Relaxed structures from a DFT study of B on C's site at the C core of the Lomer edge dislocation in SiC (F-43m)

They can include metastable forms and reference structures, such as a clean host or a free molecule. Learned potentials proposed many of the starting structures, and made any amorphous part.

The defect in the dipole's cell (BC279Si280, charge -1), relaxed in r2SCAN:
560
Lattice="15.3561 -15.482 -1.5404 15.3562 15.482 1.5401 0 0 12.3218" pbc="T T T"
Si 15.316 -13.819 0
C 16.97 -12.724 0
C 13.919 -12.649 0.001
Si 15.748 -9.397 0
Si 18.829 -9.443 0
Si 12.737 -9.32 0
Si 9.729 -9.209 0
C 20.428 -8.359 0
C 14.276 -8.265 0
C 17.312 -8.306 0
C 8.187 -8.195 0
C 11.27 -8.208 0
Si 6.65 -5.162 0
Si 9.725 -5.162 0
Si 12.732 -5.072 0
Si 15.726 -4.988 0
Si 18.811 -4.945 0
Si 21.949 -4.89 0
Si 25.138 -4.891 0
C 8.187 -4.177 0
C 5.181 -4.059 0
C 11.194 -4.059 0
C 14.158 -3.906 0
C 17.2 -3.86 0
C 20.302 -3.792 0
C 26.785 -3.793 0
B 23.544 -3.695 0
Si 7.038 -1.039 0
Si 9.337 -1.04 0
Si 4.178 -0.676 0
Si 12.196 -0.676 0
Si 1.127 -0.581 0
Si 15.248 -0.581 0
Si 18.352 -0.514 0
Si 28.735 -0.514 0
Si 21.545 -0.367 0
Si 25.543 -0.367 0
C 15.071 -14.903 1.541
Si 14.075 -11.563 1.541
Si 17.124 -11.631 1.541
C 18.759 -10.563 1.541
C 15.665 -10.489 1.541
C 12.677 -10.374 1.54
Si 8.187 -7.184 1.54
Si 11.272 -7.187 1.54
Si 14.287 -7.196 1.54
Si 17.326 -7.192 1.54
Si 20.435 -7.21 1.546
Si 23.544 -7.206 1.542
C 6.641 -6.177 1.54
C 9.734 -6.177 1.54
C 12.776 -6.119 1.54
C 15.785 -6.083 1.54
C 18.862 -6.078 1.541
Si 8.187 -3.175 1.54
Si 5.251 -3.016 1.54
Si 11.124 -3.017 1.54
Si 14.039 -2.821 1.54
Si 17.093 -2.757 1.539
Si 20.255 -2.665 1.536
Si 26.833 -2.666 1.536
C 6.772 -2.049 1.54
C 9.603 -2.049 1.54
C 3.932 -1.758 1.541
C 12.443 -1.758 1.54
C 15.459 -1.669 1.541
C 18.55 -1.607 1.541
C 28.538 -1.607 1.541
Si 6.235 1.436 1.54
Si 10.14 1.436 1.54
Si 3.049 1.599 1.54
Si 13.326 1.599 1.54
Si 16.415 1.663 1.54
Si 19.435 1.76 1.541
Si 27.652 1.76 1.541
Si 22.255 2.083 1.54
Si 24.832 2.082 1.54
C 8.187 2.407 1.54
C 4.78 2.654 1.54
C 11.594 2.654 1.54
C 14.761 2.758 1.541
C 17.812 2.833 1.541
C 20.7 3.048 1.541
C 26.387 3.048 1.541
C 23.544 3.322 1.541
Si 6.623 5.947 1.54
Si 9.752 5.947 1.54
Si 12.902 6.039 1.54
Si 15.983 6.085 1.54
Si 18.994 6.162 1.54
Si 22.002 6.273 1.54
C 8.187 7.106 1.54
C 11.303 7.123 1.54
C 14.419 7.176 1.54
C 17.455 7.217 1.54
C 20.461 7.274 1.54
Si 18.999 10.41 1.54
Si 12.921 10.537 1.54
Si 16.005 10.494 1.54
C 14.531 11.622 1.54
C 17.573 11.576 1.54
C 21.971 -6.062 1.552
Si 23.544 -2.52 1.559
C 21.743 -1.456 1.555
C 25.345 -1.456 1.555
Si 15.315 -13.819 3.081
C 16.969 -12.725 3.081
C 13.919 -12.649 3.082
Si 15.749 -9.396 3.081
Si 18.827 -9.445 3.083
Si 12.738 -9.32 3.081
Si 9.729 -9.208 3.081
C 20.426 -8.363 3.085
C 14.276 -8.265 3.081
C 17.313 -8.306 3.081
C 8.187 -8.195 3.081
C 11.27 -8.207 3.081
Si 6.649 -5.162 3.081
Si 9.726 -5.162 3.081
Si 12.735 -5.072 3.08
Si 15.733 -4.989 3.08
Si 18.824 -4.949 3.078
Si 21.972 -4.881 3.075
Si 25.115 -4.881 3.075
C 8.187 -4.177 3.081
C 5.179 -4.059 3.081
C 11.196 -4.059 3.08
C 14.163 -3.906 3.08
C 17.214 -3.86 3.08
C 20.339 -3.791 3.079
C 26.749 -3.792 3.079
C 23.544 -3.691 3.111
Si 7.038 -1.039 3.081
Si 9.337 -1.04 3.081
Si 4.178 -0.677 3.081
Si 12.197 -0.677 3.081
Si 1.126 -0.582 3.081
Si 15.249 -0.582 3.08
Si 18.353 -0.513 3.08
Si 28.735 -0.513 3.08
Si 21.539 -0.359 3.082
Si 25.548 -0.359 3.082
C 5.898 0.376 3.081
C 10.477 0.376 3.081
C 2.801 0.515 3.081
C 13.574 0.515 3.081
C 16.66 0.579 3.081
C 19.752 0.682 3.085
C 27.336 0.682 3.085
C 22.723 1.071 3.083
C 24.364 1.071 3.083
Si 8.187 3.578 3.081
Si 4.908 3.761 3.081
Si 11.467 3.761 3.081
Si 14.607 3.85 3.081
Si 17.656 3.919 3.081
Si 20.609 4.099 3.081
Si 26.478 4.099 3.08
Si 23.544 4.286 3.08
C 6.596 4.78 3.081
C 9.779 4.78 3.081
C 12.972 4.919 3.081
C 16.066 4.993 3.081
C 19.054 5.108 3.081
C 22.013 5.27 3.081
C 25.074 5.27 3.081
Si 11.296 8.272 3.086
Si 14.406 8.289 3.081
Si 17.444 8.286 3.081
Si 20.459 8.294 3.08
C 9.76 9.42 3.093
C 12.869 9.404 3.081
C 15.946 9.399 3.081
C 18.955 9.363 3.08
Si 14.638 12.725 3.079
Si 17.692 12.661 3.08
C 16.272 13.814 3.081
C 15.068 -14.905 4.621
Si 14.076 -11.562 4.621
Si 17.124 -11.632 4.621
C 18.758 -10.565 4.622
C 15.665 -10.488 4.621
C 12.678 -10.373 4.621
Si 8.187 -7.184 4.621
Si 11.273 -7.187 4.621
Si 14.288 -7.196 4.621
Si 17.327 -7.192 4.62
Si 20.437 -7.206 4.62
Si 23.544 -7.209 4.62
C 6.641 -6.176 4.621
C 9.734 -6.176 4.621
C 12.777 -6.118 4.621
C 15.788 -6.082 4.621
C 18.867 -6.076 4.621
C 21.988 -6.04 4.622
Si 8.187 -3.175 4.621
Si 5.25 -3.017 4.621
Si 11.125 -3.017 4.621
Si 14.041 -2.821 4.621
Si 17.098 -2.758 4.62
Si 20.26 -2.668 4.619
Si 26.828 -2.668 4.619
Si 23.544 -2.546 4.625
C 6.771 -2.049 4.621
C 9.603 -2.049 4.621
C 3.93 -1.759 4.621
C 12.445 -1.759 4.621
C 15.463 -1.67 4.621
C 18.558 -1.61 4.621
C 28.53 -1.61 4.62
C 21.767 -1.477 4.623
C 25.32 -1.477 4.623
Si 6.235 1.435 4.621
Si 10.14 1.435 4.621
Si 3.048 1.598 4.621
Si 13.327 1.598 4.621
Si 16.416 1.663 4.621
Si 19.435 1.761 4.622
Si 27.652 1.761 4.622
Si 22.255 2.085 4.621
Si 24.833 2.085 4.621
C 8.187 2.407 4.621
C 4.78 2.654 4.621
C 11.595 2.654 4.621
C 14.762 2.757 4.621
C 17.812 2.833 4.622
C 20.7 3.05 4.622
C 26.387 3.05 4.622
C 23.544 3.324 4.622
Si 6.622 5.944 4.622
Si 9.753 5.944 4.622
Si 12.903 6.036 4.623
Si 15.983 6.085 4.621
Si 18.993 6.162 4.621
Si 22.002 6.274 4.621
C 8.187 7.104 4.623
C 11.305 7.119 4.625
C 14.418 7.176 4.621
C 17.455 7.217 4.621
C 20.461 7.275 4.621
Si 18.996 10.41 4.621
Si 12.907 10.533 4.618
Si 15.998 10.493 4.62
C 14.518 11.622 4.62
C 17.568 11.576 4.621
Si 15.314 -13.819 6.161
C 16.968 -12.726 6.161
C 13.919 -12.649 6.16
Si 15.749 -9.396 6.161
Si 18.829 -9.444 6.161
Si 12.738 -9.32 6.161
Si 9.729 -9.208 6.161
C 20.431 -8.357 6.161
C 14.277 -8.264 6.161
C 17.314 -8.305 6.161
C 8.187 -8.195 6.161
C 11.27 -8.207 6.161
Si 6.649 -5.162 6.161
Si 9.726 -5.162 6.161
Si 12.735 -5.072 6.161
Si 15.734 -4.989 6.161
Si 18.824 -4.949 6.161
Si 21.969 -4.882 6.161
Si 25.118 -4.882 6.161
C 8.187 -4.177 6.161
C 5.178 -4.059 6.161
C 11.197 -4.059 6.161
C 14.164 -3.906 6.161
C 17.215 -3.86 6.161
C 20.34 -3.792 6.161
C 26.748 -3.792 6.161
C 23.544 -3.693 6.161
Si 7.038 -1.04 6.161
Si 9.337 -1.04 6.161
Si 4.177 -0.677 6.161
Si 12.198 -0.677 6.161
Si 1.124 -0.583 6.161
Si 15.251 -0.583 6.161
Si 18.356 -0.516 6.161
Si 28.731 -0.516 6.161
Si 21.55 -0.367 6.161
Si 25.537 -0.367 6.161
C 5.897 0.376 6.161
C 10.478 0.376 6.161
C 2.799 0.515 6.161
C 13.576 0.515 6.161
C 16.663 0.577 6.161
C 19.758 0.677 6.161
C 27.33 0.677 6.161
C 22.724 1.07 6.161
C 24.363 1.07 6.161
Si 8.187 3.576 6.162
Si 4.907 3.76 6.162
Si 11.467 3.76 6.162
Si 14.607 3.85 6.162
Si 17.655 3.92 6.161
Si 20.609 4.1 6.161
Si 26.479 4.1 6.161
Si 23.544 4.288 6.161
C 6.596 4.778 6.162
C 9.779 4.778 6.162
C 12.973 4.917 6.162
C 16.066 4.993 6.161
C 19.053 5.109 6.161
C 22.013 5.271 6.161
C 25.074 5.271 6.161
Si 11.294 8.276 6.161
Si 14.404 8.289 6.161
Si 17.443 8.286 6.161
Si 20.458 8.295 6.161
C 9.744 9.442 6.162
C 12.864 9.406 6.161
C 15.943 9.399 6.161
C 18.954 9.364 6.161
Si 14.633 12.724 6.16
Si 17.69 12.661 6.161
C 16.268 13.812 6.161
C 15.071 -14.904 7.701
Si 14.075 -11.563 7.701
Si 17.123 -11.632 7.7
C 18.758 -10.565 7.7
C 15.665 -10.489 7.701
C 12.677 -10.374 7.701
Si 8.187 -7.184 7.702
Si 11.273 -7.187 7.701
Si 14.288 -7.196 7.701
Si 17.327 -7.193 7.702
Si 20.437 -7.206 7.702
Si 23.544 -7.209 7.702
C 6.641 -6.176 7.702
C 9.734 -6.176 7.701
C 12.777 -6.118 7.701
C 15.788 -6.082 7.701
C 18.867 -6.076 7.701
C 21.988 -6.04 7.7
Si 8.187 -3.175 7.701
Si 5.25 -3.017 7.701
Si 11.125 -3.017 7.701
Si 14.041 -2.821 7.701
Si 17.098 -2.758 7.702
Si 20.26 -2.668 7.703
Si 26.828 -2.668 7.703
Si 23.544 -2.546 7.697
C 6.771 -2.049 7.701
C 9.603 -2.049 7.701
C 3.93 -1.759 7.701
C 12.445 -1.759 7.701
C 15.463 -1.67 7.701
C 18.558 -1.61 7.702
C 28.53 -1.61 7.701
C 21.767 -1.477 7.699
C 25.32 -1.477 7.699
Si 6.235 1.435 7.701
Si 10.14 1.434 7.701
Si 3.048 1.598 7.701
Si 13.327 1.598 7.701
Si 16.417 1.662 7.701
Si 19.435 1.761 7.7
Si 27.652 1.761 7.7
Si 22.255 2.085 7.701
Si 24.832 2.085 7.701
C 8.187 2.406 7.701
C 4.779 2.653 7.701
C 11.595 2.653 7.701
C 14.762 2.756 7.701
C 17.812 2.833 7.7
C 20.7 3.05 7.701
C 26.387 3.05 7.7
C 23.544 3.324 7.7
Si 6.623 5.944 7.701
Si 9.752 5.944 7.701
Si 12.902 6.038 7.701
Si 15.982 6.085 7.701
Si 18.993 6.162 7.701
Si 22.002 6.274 7.702
C 8.187 7.106 7.701
C 11.3 7.125 7.701
C 14.417 7.177 7.701
C 17.454 7.218 7.701
C 20.461 7.275 7.702
Si 18.995 10.41 7.701
Si 12.907 10.533 7.701
Si 15.997 10.493 7.701
C 14.516 11.622 7.701
C 17.567 11.576 7.701
Si 15.315 -13.819 9.241
C 16.97 -12.725 9.241
C 13.919 -12.649 9.241
Si 15.748 -9.397 9.241
Si 18.827 -9.445 9.239
Si 12.738 -9.32 9.241
Si 9.729 -9.209 9.242
C 20.426 -8.363 9.237
C 14.276 -8.265 9.241
C 17.312 -8.306 9.241
C 8.187 -8.195 9.241
C 11.27 -8.208 9.241
Si 6.649 -5.162 9.242
Si 9.726 -5.162 9.242
Si 12.735 -5.072 9.242
Si 15.733 -4.989 9.242
Si 18.824 -4.949 9.244
Si 21.972 -4.881 9.247
Si 25.115 -4.881 9.247
C 8.187 -4.177 9.242
C 5.179 -4.059 9.242
C 11.196 -4.059 9.242
C 14.163 -3.906 9.242
C 17.214 -3.86 9.242
C 20.339 -3.791 9.243
C 26.749 -3.792 9.243
C 23.544 -3.691 9.211
Si 7.038 -1.04 9.241
Si 9.337 -1.04 9.241
Si 4.178 -0.677 9.242
Si 12.197 -0.677 9.242
Si 1.126 -0.582 9.242
Si 15.249 -0.582 9.242
Si 18.353 -0.514 9.242
Si 28.734 -0.514 9.242
Si 21.539 -0.359 9.24
Si 25.548 -0.359 9.24
C 5.898 0.376 9.242
C 10.477 0.376 9.242
C 2.8 0.515 9.242
C 13.574 0.515 9.241
C 16.66 0.578 9.241
C 19.752 0.682 9.237
C 27.336 0.682 9.237
C 22.723 1.071 9.239
C 24.364 1.07 9.239
Si 8.187 3.576 9.241
Si 4.907 3.76 9.241
Si 11.467 3.76 9.241
Si 14.608 3.849 9.241
Si 17.656 3.919 9.241
Si 20.609 4.099 9.242
Si 26.478 4.099 9.241
Si 23.544 4.286 9.242
C 6.596 4.778 9.241
C 9.779 4.778 9.241
C 12.973 4.917 9.24
C 16.066 4.993 9.241
C 19.054 5.108 9.241
C 22.013 5.27 9.241
C 25.074 5.27 9.241
Si 11.294 8.276 9.242
Si 14.404 8.289 9.242
Si 17.443 8.286 9.242
Si 20.458 8.295 9.242
C 9.744 9.442 9.24
C 12.864 9.406 9.242
C 15.943 9.399 9.242
C 18.954 9.364 9.242
Si 14.633 12.724 9.242
Si 17.69 12.661 9.242
C 16.268 13.812 9.242
C 15.072 -14.903 10.782
Si 14.075 -11.563 10.782
Si 17.124 -11.631 10.782
C 18.759 -10.563 10.781
C 15.665 -10.489 10.782
C 12.677 -10.374 10.782
Si 8.187 -7.184 10.782
Si 11.272 -7.188 10.782
Si 14.287 -7.196 10.782
Si 17.326 -7.193 10.781
Si 20.435 -7.21 10.776
Si 23.544 -7.206 10.78
C 6.641 -6.177 10.782
C 9.734 -6.177 10.782
C 12.776 -6.119 10.782
C 15.785 -6.083 10.782
C 18.862 -6.078 10.781
C 21.971 -6.061 10.77
Si 8.187 -3.175 10.782
Si 5.251 -3.016 10.782
Si 11.124 -3.017 10.782
Si 14.039 -2.821 10.782
Si 17.093 -2.757 10.783
Si 20.255 -2.665 10.786
Si 26.833 -2.666 10.786
Si 23.544 -2.52 10.763
C 6.772 -2.049 10.782
C 9.603 -2.049 10.782
C 3.932 -1.758 10.782
C 12.443 -1.758 10.782
C 15.459 -1.669 10.782
C 18.55 -1.607 10.781
C 28.537 -1.607 10.781
C 21.743 -1.456 10.767
C 25.344 -1.456 10.767
Si 6.235 1.435 10.782
Si 10.14 1.435 10.782
Si 3.049 1.598 10.782
Si 13.326 1.598 10.782
Si 16.416 1.663 10.782
Si 19.435 1.759 10.781
Si 27.652 1.76 10.781
Si 22.255 2.083 10.782
Si 24.832 2.082 10.782
C 8.187 2.407 10.782
C 4.78 2.654 10.782
C 11.595 2.654 10.782
C 14.761 2.757 10.782
C 17.812 2.833 10.781
C 20.7 3.048 10.781
C 26.387 3.048 10.781
C 23.544 3.322 10.781
Si 6.622 5.944 10.78
Si 9.753 5.944 10.78
Si 12.904 6.036 10.78
Si 15.983 6.085 10.782
Si 18.994 6.162 10.782
Si 22.002 6.273 10.782
C 8.187 7.104 10.78
C 11.305 7.119 10.778
C 14.419 7.176 10.781
C 17.455 7.217 10.782
C 20.461 7.274 10.782
Si 18.996 10.41 10.782
Si 12.907 10.533 10.784
Si 15.998 10.493 10.782
C 14.518 11.622 10.782
C 17.568 11.576 10.782
C 5.898 0.376 12.322
C 10.476 0.376 12.322
C 2.801 0.516 12.322
C 13.573 0.516 12.322
C 16.659 0.579 12.322
C 19.753 0.68 12.322
C 27.335 0.68 12.322
C 22.723 1.069 12.322
C 24.364 1.069 12.322
Si 8.187 3.578 12.322
Si 4.908 3.761 12.322
Si 11.467 3.761 12.322
Si 14.607 3.85 12.322
Si 17.656 3.918 12.322
Si 20.609 4.098 12.322
Si 26.478 4.098 12.322
Si 23.544 4.285 12.322
C 6.596 4.78 12.322
C 9.779 4.78 12.322
C 12.972 4.919 12.322
C 16.066 4.993 12.322
C 19.054 5.108 12.322
C 22.013 5.269 12.322
C 25.074 5.269 12.322
Si 11.296 8.272 12.316
Si 14.406 8.289 12.322
Si 17.444 8.285 12.322
Si 20.459 8.294 12.322
C 9.761 9.42 12.31
C 12.869 9.404 12.322
C 15.946 9.399 12.322
C 18.955 9.363 12.322
Si 14.638 12.725 12.323
Si 17.692 12.661 12.322
C 16.272 13.813 12.322
